DFT results

Task: estimate the DFT (r2SCAN) result for a free-standing [100] nanowire (d = 0.98 nm) of cubic Rh (No. 225) (21 atoms/cell) (remark: this method missed its lab check on elements' work functions; magnetic here, unlike the bulk, perhaps spuriously).
Answer: Φ 4.58 eV

Task: estimate the DFT (r2SCAN) result for a free-standing 4.95 nm thick (111) film of Al3Sc (Pm-3m) (21 atomic layers) (remark: this method missed its lab check on elements' work functions).
Answer: Φ 4.39 eV

Task: estimate the rev-vdW-DF2 result for an adlayer of CO on Si-terminated tetragonal MoSi2(112) (1.24 nm² cell) (remark: the surface itself rearranges; at best metastable in rev-vdW-DF2).
Answer: WF at 11.3 per nm² 5.84 eV, mean net charge per adsorbate from Bader analysis, coverage 11.3 per nm² -0.87 e, WF at 14.5 per nm² 5.71 eV and mean net charge per adsorbate from Bader analysis, coverage 14.5 per nm² -0.92 e

Q: What does r²SCAN+rVV10 give for Sn single atom on freestanding graphene with a V6 hole (one C6 ring removed) edged by 6 substitutional N atoms (adsorption site, 66-atom periodic sheet)?
A: The work function on the side with the atom is 4.15 eV.

Task: estimate the RPBE on rescaled r²SCAN geometries result for a free-standing (0001) nanofilm (thickness 1.75 nm) of hexagonal molybdenum phosphide (MoP) (No. 187) (11 atomic layers thick, Mo-terminated top and bottom, top side covered with 5.5 ordered O adatoms per nm²) (remark: this method missed its lab check on elements' work functions).
Answer: average work function of the top and bottom surfaces 4.27 eV

Task: estimate the r²SCAN+rVV10 result for an inhibitor layer of butylphosphonic acid (bound by BuPO3H2 → PC4H10O3* + ½ H2) on clean (110) surface of tungsten (1.48 nm² supercell, coverage of 0.7 molecules/nm²).
Answer: workfunction 4.17 eV

Q: What does rev-vdW-DF2 give for NH₃-covered Al-terminated RuAl(100) (periodic surface cell of 1.07 square nanometres) (remark: the program warned about an electronic state)?
A: The WF at 5.6 per nm² is 2.49 eV, the mean net charge per adsorbate from Bader analysis, coverage 5.6 per nm² is -0.25 e, the WF at 7.4 per nm² is 2.54 eV and the mean net charge per adsorbate from Bader analysis, coverage 7.4 per nm² is -0.27 e.

Q: What does rev-vdW-DF2 give for an adlayer of NH3 on Mo(111) (1.2 nm² cell)?
A: The WF at 7.5 per nm² is 2.29 eV, the mean net charge per adsorbate from Bader analysis, coverage 7.5 per nm² is -0.12 e, the WF at 9.2 per nm² is 2.35 eV and the mean net charge per adsorbate from Bader analysis, coverage 9.2 per nm² is -0.12 e.

Q: What does DFT (r2SCAN) give for a free-standing (0001) nanofilm (thickness 0.86 nm) of hexagonal Os (No. 194) (4-atomic-layer-thick film) (remark: this method missed its lab check on elements' work functions)?
A: The Φ is 5.36 eV.

Task: estimate the RPBE//r²SCAN+rVV10 result for the (100) face of cubic TaN carrying 10.4 adsorbed oxygen atoms per nm², with no adsorbates beforehand (in-plane supercell area: 0.77 nm2) (remark: a rebuilt layer, which a real surface needn't reach; r2SCAN+rVV10's magnetism here may be an artefact; the slab may be too thin; the starting surface has a lower form).
Answer: electron work function 4.86 eV and Φ(modified) − Φ(unmodified) 1.92 eV

Task: estimate the rev-vdW-DF2 result for SiH-covered Si-terminated TaSi₂(101̄2) (periodic surface cell of 1.53 square nanometres).
Answer: WF at 5.9 per nm² 4.56 eV, mean net charge per adsorbate from Bader analysis, coverage 5.9 per nm² -0.16 e, WF at 9.8 per nm² 4.33 eV and mean net charge per adsorbate from Bader analysis, coverage 9.8 per nm² -0.12 e

Q: What does rev-vdW-DF2 give for an adlayer of atomic F on N/Ti-terminated TiN(100) (1.07 nm² cell) (remark: the surface itself rearranges; at best metastable in rev-vdW-DF2; may be far too high, as forms that rebuild the surface were set aside)?
A: The WF at 16.8 per nm² is 7.62 eV and the mean net charge per adsorbate from Bader analysis, coverage 16.8 per nm² is -0.56 e.

Q: What does rev-vdW-DF2 give for SiCl(ads) on CoSi₂(110), mixed Co–Si termination (periodic surface cell of 1.21 square nanometres)?
A: The WF at 0.8 per nm² is 5.18 eV, the mean net charge per adsorbate from Bader analysis, coverage 0.8 per nm² is 0.03 e, the WF at 6.6 per nm² is 5.53 eV, the mean net charge per adsorbate from Bader analysis, coverage 6.6 per nm² is 0.06 e, the WF at 7.4 per nm² is 5.45 eV and the mean net charge per adsorbate from Bader analysis, coverage 7.4 per nm² is 0.05 e.

Q: What does rev-vdW-DF2 give for CH-covered Al-terminated Al₃Ta(110) (periodic surface cell of 1.4 square nanometres) (remark: the surface itself rearranges)?
A: The WF at 8.6 per nm² is 3.76 eV, the WF at 9.3 per nm² is 4.13 eV, the WF at 10.0 per nm² is 4.20 eV and the mean net charge per adsorbate from Bader analysis, coverage 10.0 per nm² is -1.96 e.

Q: What does r²SCAN+rVV10 give for pseudomorphic Ta on bare cubic TaN(100) (2 monolayers) (remark: a soft, vacancy-free slab, unlike the real crystal; the slab's layers can slide, which moves energies by 0.2 eV)?
A: The electron work function is 4.39 eV, the nearest-neighbor distance from the first layer to substrate N is 2.22 Å, the atoms-in-molecules (AIM) charge per atom of the first layer is 0.37 e, the top-layer spin magnetic moment per atom (Hirshfeld, absolute value) is 0.00 Bohr magnetons and the εd − EF (top layer) is 0.74 eV.

Q: What does rev-vdW-DF2 give for an adlayer of NiCp on Si-terminated NiSi2(111) (1.54 nm² cell) (remark: the surface itself rearranges; at best metastable in rev-vdW-DF2)?
A: The WF at 5.2 per nm² is 4.60 eV and the mean net charge per adsorbate from Bader analysis, coverage 5.2 per nm² is -0.42 e.